Computed values

RPBE on rescaled r2SCAN geometries run on Cu in Fm-3m, interstitial C paired with interstitial N, 108 atoms in the defect-free supercell (remark: not checked against measurements; may not be converged with the k-mesh; only an order of magnitude, with no vibrational entropy) finished: log₁₀ K_pair at 100 °C (dilute-limit equilibrium ratio of pair concentration to the product of isolated-solute concentrations, all per host atom) = 2.5, log₁₀ K_pair at 400 °C (dilute-limit equilibrium ratio of pair concentration to the product of isolated-solute concentrations, all per host atom) = 1.8